Relaxed structures from a DFT study of P on Ga's site at the As core of the 30° Shockley partial in GaAs (F-43m)

They can include metastable forms and reference structures, such as a clean host or a free molecule. Learned potentials proposed many of the starting structures, and made any amorphous part.

The defect in the dipole's cell (As288Ga287P, charge -1, net moment 1 μB), relaxed in r2SCAN:
576
Lattice="21.4436 -19.6645 0.9696 20.3312 19.6645 -0.8532 0 0 16.0337" pbc="T T T"
As 12.497 9.404 -0.359
Ga 28.728 10.237 -0.292
As 17.195 6.127 -0.184
As 24.154 6.12 -0.155
Ga 19.514 6.935 -0.153
Ga 26.46 6.94 -0.209
As 19.49 9.389 -0.167
As 26.431 9.391 -0.214
Ga 14.832 10.214 -0.233
Ga 21.806 10.202 -0.163
As 14.858 12.675 -0.207
Ga 24.118 13.473 -0.162
Ga 17.249 3.672 -0.118
Ga 24.218 3.668 -0.1
As 21.808 12.654 -0.131
Ga 17.191 13.486 -0.136
As 17.257 15.942 -0.051
As 24.143 15.917 -0.098
Ga 22.019 0.394 0.045
Ga 19.591 16.772 -0.027
As 12.833 -0.423 0.123
Ga 15.112 0.401 0.067
Ga 26.861 -2.862 0.237
Ga 12.929 -2.874 0.276
As 29.296 -6.946 0.405
As 31.644 -3.589 0.394
Ga 10.704 -6.203 0.488
Ga 31.624 -6.072 0.496
As 10.679 -3.78 0.496
As 8.391 -6.996 0.589
Ga 6.089 -2.859 0.627
Ga 34.002 -2.809 0.858
As 6.319 -0.471 0.936
Ga 4.055 0.349 0.929
As 41.228 -0.429 1.092
Ga 38.941 0.41 1.156
As 4.227 2.815 1.208
As 34.165 -0.366 1.276
Ga 6.594 3.525 1.283
As 6.674 6.032 1.423
Ga 34.492 3.749 1.503
As 34.529 6.191 1.532
Ga 8.993 6.908 1.563
Ga 11.331 10.247 1.619
As 11.415 2.809 1.7
As 32.193 2.993 1.671
As 13.691 6.128 1.724
Ga 29.911 7.001 1.668
As 29.892 9.44 1.688
Ga 13.729 3.666 1.798
Ga 27.681 3.678 1.847
As 27.625 6.134 1.786
Ga 16.018 6.943 1.805
Ga 22.993 6.934 1.85
As 16.005 9.401 1.784
As 22.964 9.386 1.838
Ga 18.331 10.212 1.835
Ga 25.273 10.204 1.799
As 25.265 12.652 1.826
As 9.209 -0.419 1.931
As 18.428 2.854 1.909
As 25.384 2.853 1.908
Ga 20.741 3.665 1.919
As 20.681 6.119 1.86
As 18.347 12.669 1.87
Ga 20.668 13.487 1.885
Ga 23.046 16.773 1.94
As 23.217 -0.425 2.046
As 30.044 -0.411 1.951
Ga 25.518 0.399 2.007
As 20.724 15.942 1.968
As 16.246 -0.414 2.103
Ga 11.547 0.358 2.077
Ga 18.549 0.403 2.062
As 18.739 -16.791 2.207
Ga 21.054 -15.965 2.176
As 21.04 -3.689 2.188
Ga 16.382 -2.865 2.21
Ga 23.353 -2.877 2.192
As 21.114 -13.508 2.253
Ga 16.502 -12.668 2.31
Ga 23.436 -12.693 2.264
As 16.503 -10.218 2.331
As 23.456 -10.235 2.292
Ga 18.813 -9.406 2.29
Ga 25.785 -9.431 2.342
As 18.788 -6.954 2.271
As 25.773 -6.971 2.311
Ga 14.144 -6.137 2.344
Ga 21.1 -6.142 2.258
As 14.086 -3.685 2.287
As 28.053 -3.684 2.284
Ga 30.373 -2.824 2.319
Ga 28.096 -6.141 2.38
Ga 32.171 0.653 2.372
As 30.452 -10.274 2.49
Ga 11.871 -9.418 2.458
As 11.849 -6.973 2.485
As 32.795 -6.939 2.536
Ga 9.477 -2.835 2.451
Ga 7.234 -6.189 2.607
As 7.226 -3.755 2.604
Ga 35.138 -6.151 2.755
As 35.194 -3.693 2.84
Ga 37.552 -2.891 2.932
As 2.865 -0.426 2.926
Ga 0.577 0.415 3.014
As 37.796 -0.437 3.142
Ga 35.512 0.366 3.241
As 7.876 2.786 3.402
As 35.622 2.855 3.456
As 10.185 6.102 3.609
Ga 33.38 6.997 3.554
Ga 10.23 3.63 3.654
Ga 31.087 3.847 3.686
As 31.053 6.262 3.674
Ga 12.513 6.944 3.705
As 12.505 9.415 3.653
Ga 28.738 10.23 3.713
As 14.922 2.853 3.846
As 28.844 2.859 3.838
As 17.193 6.124 3.826
Ga 26.467 6.948 3.796
As 19.497 9.395 3.841
As 26.435 9.398 3.791
Ga 14.836 10.226 3.776
Ga 21.816 10.216 3.846
As 14.854 12.688 3.804
Ga 24.147 13.504 3.847
As 21.917 2.849 3.931
Ga 17.246 3.667 3.894
Ga 24.219 3.667 3.906
As 24.162 6.121 3.851
Ga 19.515 6.938 3.856
As 21.83 12.675 3.878
Ga 17.187 13.491 3.877
As 24.208 15.972 3.919
Ga 22.052 0.397 4.038
Ga 28.914 0.378 3.976
P 8.412 0.573 3.982
As 17.243 15.947 3.968
Ga 19.574 16.776 3.983
As 19.755 -0.42 4.055
As 26.628 -0.426 4.054
Ga 15.021 0.403 4.078
As 22.202 -16.787 4.174
Ga 17.585 -15.965 4.228
Ga 24.535 -15.96 4.173
As 17.567 -3.689 4.207
As 24.532 -3.7 4.219
Ga 19.87 -2.872 4.18
As 12.694 -0.426 4.16
As 17.645 -13.506 4.296
As 24.596 -13.505 4.269
Ga 19.957 -12.687 4.264
Ga 26.936 -12.716 4.343
As 19.969 -10.23 4.291
Ga 15.348 -9.405 4.345
Ga 22.287 -9.417 4.291
As 15.323 -6.958 4.329
As 22.268 -6.962 4.271
Ga 24.59 -6.154 4.297
Ga 17.627 -6.14 4.275
Ga 12.913 -2.869 4.289
Ga 26.849 -2.871 4.252
As 13.048 -10.232 4.427
As 26.962 -10.247 4.359
As 29.301 -6.939 4.411
As 31.661 -3.585 4.398
Ga 29.291 -9.415 4.465
Ga 10.662 -6.117 4.478
Ga 31.632 -6.069 4.501
As 10.607 -3.641 4.484
As 8.383 -6.989 4.595
Ga 6.218 -2.893 4.662
Ga 34.043 -2.845 4.85
As 6.433 -0.37 4.865
Ga 4.073 0.474 4.885
Ga 32.257 0.649 4.856
As 41.174 -0.423 5.113
Ga 38.882 0.413 5.195
As 4.273 2.91 5.208
As 34.381 -0.431 5.27
Ga 6.636 3.692 5.354
As 6.663 6.147 5.397
Ga 34.514 3.753 5.479
As 34.538 6.193 5.536
As 32.232 2.973 5.634
Ga 9.004 6.94 5.576
Ga 11.336 10.26 5.629
As 11.408 2.797 5.739
As 13.688 6.118 5.74
Ga 29.906 7.005 5.705
As 29.892 9.44 5.706
Ga 13.737 3.653 5.827
Ga 27.672 3.681 5.824
As 27.62 6.136 5.794
Ga 16.017 6.938 5.815
As 16.005 9.398 5.79
As 22.965 9.387 5.846
Ga 18.332 10.21 5.842
Ga 25.275 10.201 5.807
As 25.263 12.652 5.841
As 30.243 -0.353 5.945
As 18.439 2.854 5.914
As 25.377 2.851 5.916
Ga 20.749 3.667 5.925
As 20.685 6.121 5.866
Ga 22.997 6.934 5.854
As 18.351 12.667 5.874
Ga 20.672 13.49 5.889
Ga 23.048 16.789 5.935
As 16.292 -0.422 6.047
Ga 18.584 0.403 6.035
Ga 25.481 0.397 6.043
As 20.729 15.948 5.965
As 23.192 -0.429 6.069
As 18.725 -16.787 6.219
Ga 21.044 -15.96 6.186
As 21.038 -3.691 6.199
Ga 16.401 -2.873 6.201
Ga 23.35 -2.879 6.202
Ga 11.603 0.378 6.239
As 21.109 -13.503 6.262
Ga 16.508 -12.666 6.314
Ga 23.432 -12.685 6.274
As 16.506 -10.217 6.34
As 23.456 -10.228 6.301
Ga 18.815 -9.406 6.3
Ga 25.786 -9.421 6.349
As 18.788 -6.955 6.282
As 25.78 -6.959 6.317
Ga 14.158 -6.158 6.336
Ga 21.1 -6.144 6.268
As 14.11 -3.708 6.266
As 28.076 -3.663 6.288
Ga 30.402 -2.786 6.317
Ga 11.878 -9.437 6.433
As 11.862 -6.997 6.423
Ga 28.107 -6.125 6.386
As 30.458 -10.251 6.5
As 32.794 -6.929 6.547
Ga 7.232 -6.197 6.621
Ga 9.532 -2.99 6.619
As 7.229 -3.751 6.692
Ga 35.135 -6.145 6.775
As 35.179 -3.686 6.875
As 2.907 -0.407 6.89
Ga 37.531 -2.877 6.951
Ga 0.604 0.417 6.98
Ga 7.317 0.421 7.038
As 37.711 -0.416 7.191
As 9.506 -0.599 7.269
Ga 35.415 0.447 7.328
As 7.774 2.838 7.36
As 35.604 2.905 7.478
As 10.163 6.083 7.619
Ga 33.377 6.992 7.56
Ga 10.165 3.6 7.656
Ga 31.088 3.726 7.671
As 31.074 6.177 7.671
Ga 12.496 6.935 7.714
As 12.5 9.409 7.66
Ga 28.727 10.226 7.72
As 28.815 2.881 7.836
As 17.202 6.131 7.834
Ga 26.461 6.935 7.806
As 26.43 9.386 7.8
Ga 14.835 10.216 7.783
As 14.859 12.677 7.809
Ga 28.998 0.437 7.91
As 14.958 2.85 7.858
As 21.916 2.846 7.942
Ga 17.267 3.678 7.901
Ga 24.219 3.667 7.916
As 24.155 6.119 7.861
Ga 19.521 6.94 7.864
As 19.493 9.393 7.851
Ga 21.81 10.206 7.855
As 21.809 12.66 7.889
Ga 17.192 13.488 7.88
Ga 24.119 13.477 7.858
As 24.137 15.931 7.93
As 26.697 -0.414 8.032
As 17.255 15.944 7.963
Ga 19.587 16.777 7.987
As 12.962 -0.46 8.126
As 19.728 -0.42 8.072
Ga 15.209 0.406 8.061
Ga 22.027 0.393 8.057
As 22.204 -16.785 8.173
Ga 17.585 -15.958 8.244
Ga 24.531 -15.952 8.193
As 17.561 -3.689 8.218
As 24.54 -3.691 8.226
Ga 19.865 -2.872 8.19
As 17.642 -13.5 8.308
As 24.596 -13.497 8.279
Ga 19.955 -12.683 8.276
As 19.971 -10.227 8.302
Ga 22.289 -9.413 8.303
As 15.315 -6.963 8.34
As 22.273 -6.958 8.28
Ga 17.621 -6.142 8.285
Ga 24.594 -6.148 8.305
Ga 12.99 -2.918 8.292
Ga 26.86 -2.862 8.253
Ga 26.932 -12.696 8.363
As 13.033 -10.226 8.434
As 26.958 -10.232 8.372
Ga 15.341 -9.413 8.354
As 29.297 -6.933 8.422
As 31.645 -3.583 8.41
Ga 29.289 -9.406 8.476
Ga 10.734 -6.303 8.476
Ga 31.627 -6.065 8.513
As 10.76 -3.896 8.48
As 8.395 -7.005 8.598
Ga 6.103 -2.91 8.729
Ga 34.003 -2.805 8.874
As 6.128 -0.445 8.949
Ga 3.901 0.443 8.987
As 41.227 -0.424 9.099
Ga 38.938 0.412 9.166
As 4.228 2.884 9.232
As 34.167 -0.363 9.291
Ga 6.594 3.682 9.336
As 6.645 6.141 9.414
Ga 34.492 3.752 9.521
As 34.528 6.196 9.553
Ga 8.99 6.933 9.585
Ga 11.333 10.256 9.637
As 11.435 2.804 9.713
As 32.193 2.996 9.689
As 13.695 6.128 9.742
Ga 29.911 6.993 9.681
As 29.896 9.43 9.699
As 9.586 -0.635 9.797
Ga 13.75 3.669 9.82
As 27.624 6.13 9.802
Ga 16.021 6.944 9.823
As 16.004 9.401 9.801
Ga 25.275 10.199 9.814
As 25.268 12.648 9.842
As 18.44 2.854 9.928
As 25.382 2.851 9.925
Ga 20.749 3.667 9.936
Ga 27.68 3.675 9.863
As 20.685 6.12 9.877
Ga 22.996 6.933 9.866
As 22.965 9.385 9.855
Ga 18.329 10.211 9.852
As 18.341 12.667 9.887
Ga 20.661 13.483 9.904
As 30.044 -0.409 9.969
Ga 25.515 0.397 10.025
As 20.706 15.938 9.984
Ga 23.022 16.769 9.963
As 16.294 -0.42 10.113
As 23.214 -0.427 10.066
Ga 11.775 0.382 10.067
Ga 18.584 0.403 10.077
As 18.735 -16.788 10.223
Ga 21.049 -15.96 10.194
As 21.04 -3.689 10.208
Ga 16.413 -2.873 10.225
Ga 23.353 -2.879 10.211
As 21.112 -13.504 10.27
Ga 16.502 -12.667 10.329
Ga 23.433 -12.687 10.289
As 23.454 -10.23 10.313
Ga 18.813 -9.406 10.31
As 18.788 -6.953 10.291
As 25.77 -6.962 10.33
Ga 21.101 -6.143 10.277
As 14.125 -3.712 10.306
As 28.052 -3.68 10.302
Ga 30.374 -2.821 10.337
As 16.502 -10.217 10.351
Ga 25.779 -9.419 10.364
Ga 14.162 -6.163 10.357
Ga 28.095 -6.136 10.399
Ga 9.567 -3.024 10.418
Ga 32.172 0.655 10.389
As 30.454 -10.255 10.507
Ga 11.883 -9.45 10.471
As 11.872 -7.015 10.493
As 32.796 -6.932 10.552
Ga 7.242 -6.21 10.623
As 7.258 -3.771 10.668
Ga 35.139 -6.148 10.772
Ga 7.509 0.393 10.809
As 35.193 -3.69 10.856
Ga 37.549 -2.889 10.947
As 2.804 -0.43 10.975
Ga 0.533 0.417 11.045
As 37.796 -0.435 11.156
Ga 35.513 0.368 11.256
As 7.81 2.812 11.315
As 35.621 2.858 11.475
Ga 10.183 3.588 11.643
As 10.169 6.074 11.615
Ga 33.379 7.001 11.58
Ga 31.086 3.848 11.704
As 31.052 6.263 11.693
Ga 12.497 6.931 11.72
As 12.498 9.407 11.668
Ga 28.741 10.216 11.725
As 17.195 6.124 11.843
Ga 26.466 6.944 11.812
As 26.435 9.393 11.807
Ga 14.83 10.22 11.793
As 14.848 12.683 11.821
As 14.935 2.852 11.865
As 28.843 2.86 11.856
Ga 17.255 3.67 11.911
Ga 24.219 3.665 11.924
As 24.161 6.119 11.868
Ga 19.515 6.935 11.873
As 19.493 9.39 11.858
Ga 21.81 10.206 11.863
As 21.818 12.66 11.894
Ga 17.181 13.487 11.895
Ga 24.132 13.479 11.864
As 24.178 15.932 11.928
Ga 28.913 0.379 11.994
As 21.918 2.848 11.951
As 17.233 15.943 11.985
Ga 19.561 16.772 12.003
As 19.753 -0.42 12.087
As 26.627 -0.425 12.073
Ga 15.084 0.404 12.085
Ga 22.051 0.396 12.062
As 22.186 -16.787 12.192
Ga 17.584 -15.964 12.247
Ga 24.52 -15.962 12.213
As 17.57 -3.688 12.237
As 24.531 -3.701 12.241
Ga 19.872 -2.871 12.203
As 12.787 -0.443 12.153
As 17.644 -13.504 12.316
As 24.591 -13.505 12.295
Ga 19.957 -12.687 12.286
As 19.969 -10.229 12.312
Ga 22.287 -9.417 12.315
As 22.267 -6.962 12.293
Ga 24.59 -6.156 12.322
Ga 17.626 -6.139 12.297
Ga 12.944 -2.893 12.295
Ga 26.848 -2.87 12.272
Ga 26.925 -12.696 12.378
As 26.957 -10.233 12.383
Ga 15.347 -9.405 12.368
As 15.322 -6.958 12.359
As 29.301 -6.936 12.43
As 31.661 -3.584 12.416
As 13.045 -10.226 12.461
Ga 29.29 -9.41 12.486
Ga 10.689 -6.166 12.483
Ga 31.632 -6.067 12.519
As 10.659 -3.711 12.481
As 8.396 -7.009 12.605
Ga 6.167 -2.917 12.716
As 6.371 -0.458 12.82
Ga 34.043 -2.845 12.868
Ga 4.07 0.393 12.936
Ga 32.258 0.649 12.874
As 41.154 -0.429 13.146
Ga 38.869 0.413 13.218
As 4.255 2.852 13.223
As 34.383 -0.43 13.287
Ga 6.611 3.645 13.319
As 6.658 6.112 13.407
Ga 34.514 3.755 13.5
As 34.537 6.196 13.56
Ga 8.994 6.92 13.586
Ga 11.331 10.253 13.645
As 11.399 2.798 13.724
As 32.231 2.975 13.652
Ga 29.906 7.009 13.724
As 29.891 9.445 13.727
Ga 13.723 3.655 13.832
Ga 27.672 3.683 13.843
As 13.685 6.118 13.752
As 27.62 6.139 13.812
Ga 16.013 6.937 13.83
As 16.001 9.395 13.806
Ga 25.272 10.195 13.823
As 18.435 2.853 13.935
As 25.377 2.852 13.935
Ga 20.746 3.664 13.943
As 20.683 6.117 13.884
Ga 22.995 6.93 13.872
As 22.963 9.381 13.862
Ga 18.328 10.206 13.859
As 25.263 12.641 13.854
As 18.344 12.662 13.891
Ga 20.665 13.482 13.907
As 30.244 -0.353 13.963
As 20.716 15.936 13.979
Ga 23.035 16.768 13.952
As 16.269 -0.416 14.098
As 23.19 -0.428 14.093
Ga 11.583 0.367 14.138
Ga 18.567 0.402 14.068
Ga 25.48 0.399 14.063
As 18.72 -16.789 14.238
Ga 21.039 -15.962 14.209
As 21.036 -3.69 14.223
Ga 16.39 -2.867 14.227
Ga 23.348 -2.879 14.223
As 21.11 -13.506 14.284
Ga 16.507 -12.664 14.335
Ga 23.435 -12.691 14.303
As 23.457 -10.233 14.324
Ga 18.813 -9.405 14.321
As 18.785 -6.952 14.305
As 25.782 -6.967 14.343
Ga 21.098 -6.142 14.289
As 14.097 -3.693 14.307
As 28.076 -3.665 14.307
Ga 30.402 -2.787 14.335
As 16.504 -10.214 14.364
Ga 25.789 -9.432 14.383
Ga 14.148 -6.144 14.363
Ga 28.107 -6.128 14.407
As 30.455 -10.266 14.513
Ga 11.871 -9.414 14.469
As 11.848 -6.969 14.477
As 32.792 -6.935 14.564
Ga 7.237 -6.218 14.63
Ga 9.525 -2.966 14.551
As 7.242 -3.795 14.688
Ga 35.132 -6.148 14.792
As 35.177 -3.689 14.893
As 2.884 -0.437 14.925
Ga 7.349 0.343 14.944
Ga 37.529 -2.879 14.972
As 9.545 -0.606 14.985
Ga 0.6 0.409 15.009
As 37.708 -0.419 15.216
Ga 35.414 0.444 15.348
As 7.782 2.776 15.317
As 35.604 2.902 15.495
As 10.162 6.066 15.625
Ga 33.373 7.001 15.582
Ga 10.153 3.578 15.66
Ga 31.088 3.729 15.689
As 31.072 6.182 15.691
Ga 12.49 6.929 15.727
Ga 29 0.438 15.927
As 14.936 2.849 15.87
As 28.816 2.883 15.854
As 26.699 -0.414 16.048
As 21.913 2.847 15.961
As 19.716 -0.419 16.099
As 22.202 -16.795 16.191
Ga 24.54 -15.986 16.208
As 17.55 -3.683 16.243
As 24.542 -3.692 16.244
Ga 19.855 -2.87 16.212
Ga 17.585 -15.96 16.263
As 17.643 -13.502 16.326
As 24.603 -13.527 16.301
Ga 19.955 -12.685 16.295
As 19.972 -10.229 16.319
Ga 22.289 -9.414 16.321
As 22.273 -6.959 16.298
Ga 17.613 -6.136 16.306
Ga 24.595 -6.148 16.324
Ga 26.951 -12.757 16.398
As 26.966 -10.276 16.4
Ga 15.336 -9.403 16.376
As 15.306 -6.951 16.366
As 13.028 -10.214 16.463
Ga 29.288 -9.423 16.493
